## clean Mo(110) surface, C atom (in C8H10O2Ru; bonded to O and Ru, and to 3 Mo of the surface; one of 2 alike) of the adsorbed product of the step Ru(dmbd)(CO)3 → Ru(dmbd)(CO)2* + CO* (dmbd = 2,3-dimethylbutadiene), θ = 0.89 nm⁻²
PBEsol ΔSCF on r²SCAN+rVV10 geometries results
remark: its lab check passed, but had no case like this; the product may have lower forms
C 1s binding energy (referenced to the Fermi level, calibrated to one measured line): 284.82 eV

## Ru(0001), with a quarter layer of O in hcp hollows (2×2), C atom (bonded to 3 H and N; one of 2 alike) of intact adsorbed SiMe3(NMe2), coverage 0.99 per nm²
r²SCAN ΔSCF on r²SCAN+rVV10 geometries results
remark: its lab check passed, but had no case like this
C 1s binding energy (referenced to the Fermi level, calibrated to one measured line): 285.22 eV

## clean W(110) surface, C atom (in C5MoO5; bonded to O and Mo; one of 3 alike) of the adsorbed product of the step Mo(CO)6 → Mo(CO)5* + CO*, θ = 0.88 nm⁻²
r²SCAN ΔSCF on r²SCAN+rVV10 geometries results
remark: its lab check passed, but had no case like this; the product may have lower forms
C 1s binding energy (referenced to the Fermi level, calibrated to one measured line): 285.85 eV

## silanol-terminated SiO₂ (α-cristobalite, (101) face) with 4.9 single ≡Si–OH sites per nm², C atom (in C8H21HfO4; bonded to 2 H, O and C; C-O 1.45 Å, C-C 1.51 Å) of reacted Hf(OEt)4 (turned into C8H21HfO4 (with H from the slab, on O)), θ = 0.61 nm⁻²
PBEsol ΔSCF on r²SCAN+rVV10 geometries results
remark: its lab check passed, but had no case like this; other products may be lower
C 1s BE (vs. E_vac of the adsorbate-free surface, one-point calibration to experiment): 292.06 eV

## HfO₂ (amorphous, 6.7 surface OH per nm²), C atom (in C3H7Cl2Si; bonded to 3 H and C) of reacted Si(nPr)Cl3 (split into C3H7Cl2Si (on O) and Cl (on Hf)), θ = 0.84 nm⁻²
r²SCAN ΔSCF on r²SCAN+rVV10 geometries results
remark: its lab check passed, but had no case like this; one small patch, and a learned potential made the glass; other products may be lower
C 1s BE (vs. E_vac of the adsorbate-free surface, one-point calibration to experiment): 289.48 eV

## bare Si(100), with buckled dimers (p(2×2)), C atom (in CH3S; bonded to 3 H and S) of reacted MeSH (split into CH3S (on Si) and H (on Si)), coverage 0.85 per nm²
r²SCAN ΔSCF on r²SCAN+rVV10 geometries results
remark: its lab check passed, but had no case like this; other products may be lower
C 1s BE (vs. E_vac of the adsorbate-free surface, one-point calibration to experiment): 290.10 eV

## clean NiAl(110) surface, C atom (bonded to 3 F and C) of intact adsorbed CF3COOH, θ = 1.08 nm⁻²
PBEsol ΔSCF on r²SCAN+rVV10 geometries results
remark: its lab check passed, but had no case like this
C 1s binding energy (referenced to the Fermi level, calibrated to one measured line): 291.28 eV

## clean RuAl(110) surface, C atom (in C4H11NSi; bonded to 3 H and C; C-C 1.51 Å) of reacted SiH3(NEt2) (split into C4H11NSi (on Al and Ru) and 2 × H (on Ru)), θ = 1.00 nm⁻²
PBEsol ΔSCF on r²SCAN+rVV10 geometries results
remark: its lab check passed, but had no case like this; other products may be lower
C 1s binding energy (referenced to the Fermi level, calibrated to one measured line): 284.52 eV

## uncovered (111) face of CoSi₂ with a terminal silicon–cobalt–silicon trilayer, C atom (bonded to O and W, and to Co of the surface) of intact adsorbed W(CO)6, θ = 0.91 nm⁻²
r²SCAN ΔSCF on r²SCAN+rVV10 geometries results
remark: its lab check passed, but had no case like this; partly dissociated, with a bond stretched by over 18%; at best metastable, as a reacted form is lower
C 1s binding energy (referenced to the Fermi level, calibrated to one measured line): 285.25 eV

## AlN(101̄0) with one NH₂ on each surface Al atom and one H on each surface N atom, C atom (in C4H10Al; bonded to 2 H, C and Al; one of 2 alike) of the adsorbed product of the step N-H* + AlEt3 → N-AlEt2* + C2H6, θ = 1.08 nm⁻²
HSE06 ΔSCF on r²SCAN+rVV10 geometries results
remark: its lab check passed, but had no case like this; the product may have lower forms
C 1s BE (vs. E_vac of the adsorbate-free surface, one-point calibration to experiment): 287.79 eV

## Ir(111)-(2×2) with 0.25 ML of O in fcc sites, C atom (bonded to 3 H and Pt; 5.4 Å above the adsorbate-free surface's top heavy atom) of intact adsorbed Pt(MeCp)Me3, θ = 0.98 nm⁻²
RPBE ΔSCF on r²SCAN+rVV10 geometries results
remark: its lab check passed, but had no case like this; a charge-transfer final state, so the main line may lie higher
C 1s binding energy (referenced to the Fermi level, calibrated to one measured line): 284.16 eV

## clean Co(0001) surface, C atom (in C4H9S; bonded to 3 H and C) of reacted BuSH (split into C4H9S (on Co) and H (on Co)), θ = 1.19 nm⁻²
PBEsol ΔSCF on r²SCAN+rVV10 geometries results
remark: its lab check passed, but had no case like this; other products may be lower; the hole is probably overscreened in this small cell
C 1s binding energy (referenced to the Fermi level, calibrated to one measured line): 284.45 eV

## Al₂O₃ (amorphous, 7.2 surface OH per nm²), C atom (bonded to 3 H and C; one of 2 alike) of intact adsorbed iPrOH, θ = 0.90 nm⁻²
HSE06 ΔSCF on r²SCAN+rVV10 geometries results
remark: one small patch, and a learned potential made the glass; the surface is metastable, as it has a lower form
C 1s BE (vs. E_vac of the adsorbate-free surface, one-point calibration to experiment): 290.74 eV

## gaseous propene, C atom (bonded to 2 H and C), isolated, in vacuum
HSE06 ΔSCF on r²SCAN+rVV10 geometries results
C 1s ionization potential (IP, relative to vacuum, aligned to one experimental line): 290.24 eV
XPS chemical shift of C 1s vs. C bonded to 4 H in CH₄(g): -0.60 eV

## adsorbate-free β-Si₃N₄(0001), C atom (in CH3; bonded to 3 H, and to Si of the surface; one of 3 alike) of reacted AlMe3 (split into Al (on N) and 3 × CH3 (on Si)), θ = 0.67 nm⁻²
HSE06 ΔSCF on r²SCAN+rVV10 geometries results
remark: its lab check passed, but had no case like this; the surface is metastable, as it has a lower form; other products may be lower
C 1s BE (vs. E_vac of the adsorbate-free surface, one-point calibration to experiment): 289.44 eV

## bare amorphous InGaZnO₄ substrate, C atom (bonded to 3 H and Si; one of 3 alike) of intact adsorbed SiMe3(NMe2), θ = 0.86 nm⁻²
r²SCAN ΔSCF on r²SCAN+rVV10 geometries results
remark: its lab check passed, but had no case like this; one small patch, and a learned potential made the glass
C 1s BE (vs. E_vac of the adsorbate-free surface, one-point calibration to experiment): 290.02 eV

## clean bixbyite In₂O₃(111) surface, C atom (in C3H9Si; bonded to 3 H and Si; C-Si 1.88 Å) of the adsorbed product of the step SiMe3(NMe2) → SiMe3* + NMe2*, θ = 0.56 nm⁻²
PBEsol ΔSCF on r²SCAN+rVV10 geometries results
remark: its lab check passed, but had no case like this; the product may have lower forms
C 1s BE (vs. E_vac of the adsorbate-free surface, one-point calibration to experiment): 289.54 eV

## bare Ge(100) slab with p(2×2) dimer buckling, C atom (in C9H24HfN3; bonded to 3 H and C; C-C 1.51 Å; one of 2 alike) of the adsorbed product of the step Hf(NEtMe)4 → Hf(NEtMe)3* + NEtMe*, θ = 0.78 nm⁻²
PBEsol ΔSCF on r²SCAN+rVV10 geometries results
remark: its lab check passed, but had no case like this; the product may have lower forms
C 1s BE (vs. E_vac of the adsorbate-free surface, one-point calibration to experiment): 289.47 eV

## bare Cu(111), C atom (in CH3; bonded to 3 H, and to 3 Cu of the surface) of the adsorbed product of the step SiMe3* → SiMe2* + Me* (earlier: SiMe3(NMe2) dissociates at its bond to NMe2), coverage 1.14 per nm²
RPBE ΔSCF on r²SCAN+rVV10 geometries results
remark: its lab check passed, but had no case like this; the product may have lower forms
C 1s binding energy (referenced to the Fermi level, calibrated to one measured line): 283.82 eV

## clean InP(110) surface, C atom (bonded to 2 H, O and C) of intact adsorbed EtOH, θ = 0.68 nm⁻²
PBEsol ΔSCF on r²SCAN+rVV10 geometries results
remark: its lab check passed, but had no case like this
C 1s BE (vs. E_vac of the adsorbate-free surface, one-point calibration to experiment): 291.70 eV

## gaseous isopropoxodimethylaluminium dimer ([AlMe2(OiPr)]2), C atom (bonded to H, O and 2 C; one of 2 alike), isolated, in vacuum
PBEsol ΔSCF on r²SCAN+rVV10 geometries results
remark: its lab check passed, but lacked some of these elements
C 1s ionization potential (IP, relative to vacuum, aligned to one experimental line): 292.43 eV
XPS chemical shift of C 1s vs. C bonded to 4 H in CH₄(g): 1.59 eV

## gaseous (cyclopentadienyl)trimethoxotitanium (TiCp(OMe)3), C atom (bonded to 3 H and O; one of 3 alike), isolated, in vacuum
HSE06 ΔSCF on r²SCAN+rVV10 geometries results
C 1s ionization potential (IP, relative to vacuum, aligned to one experimental line): 291.80 eV
XPS chemical shift of C 1s vs. C bonded to 4 H in CH₄(g): 0.96 eV

## gaseous tetracarbonylnickel (Ni(CO)4), C atom (bonded to O and Ni; one of 4 alike), isolated, in vacuum
PBEsol ΔSCF on r²SCAN+rVV10 geometries results
remark: its lab check passed, but lacked some of these elements
C 1s ionization potential (IP, relative to vacuum, aligned to one experimental line): 294.01 eV
XPS chemical shift of C 1s vs. C bonded to 4 H in CH₄(g): 3.17 eV